Calculated properties

When cubic zirconium iridium antimonide ZrIrSb (space group F-43m, cubic) (-3.6% (001) biaxial strain, out-of-plane dimension fixed) is calculated with DFT (r2SCAN), the strain energy per atom is 71.04 meV atom⁻¹ and the direction-averaged in-plane stress σip (positive for tension) is -16.22 GPa.
We ran DFT (r2SCAN) on rhombohedral InBP2 (space group R3m, rhombohedral) (-1.2% [1-100] uniaxial strain) and found that its strain energy per atom is 0.944 meV atom⁻¹ and its σ_uniaxial (tensile > 0) is -1.348 GPa.
We ran DFT (r2SCAN) on rhombohedral ordered In0.6Al0.4P0.4As0.6 (space group R3m, rhombohedral) (+0.5% (0001) biaxial strain) and found that its strain energy per atom is 0.568 meV atom⁻¹ and its direction-averaged in-plane stress σip (positive for tension) is 0.719 GPa.
We ran DFT (r2SCAN) on tetragonal PbTiO3 (space group P4mm) (+2.4% shear strain between [100] and [001]) and found that its strain energy per atom is 1.363 meV atom⁻¹ and its shear stress σs is 1.397 GPa.
We ran MACE-MPA-0 (machine-learned potential) on tetragonal Sc2ZnGeN4 (space group I-4, tetragonal) (+0.8% (110) biaxial strain) and found that its strain energy per atom is 1.004 meV atom⁻¹ and its direction-averaged in-plane stress σip (positive for tension) is 1.533 GPa.
We ran PET-OMat-S (machine-learned potential) on monoclinic RhTeS2 (space group C2/m, monoclinic) (+1.6% (001) biaxial strain) and found that its strain energy per atom is 4.268 meV atom⁻¹ and its direction-averaged in-plane stress σip (positive for tension) is 1.869 GPa.
When post-perovskite CaSnO3 (-2% [100] uniaxial strain) is calculated with DFT (PBEsol), the strain energy per atom is 5.073 meV atom⁻¹ and the σ_uniaxial (tensile > 0) is -6.770 GPa.
When monoclinic Rb2BiSbO4 (space group C2, monoclinic) (+1.5% [100] uniaxial strain) is calculated with DFT (r2SCAN), the strain energy per atom is 0.492 meV atom⁻¹ and the σ_uniaxial (tensile > 0) is 0.496 GPa.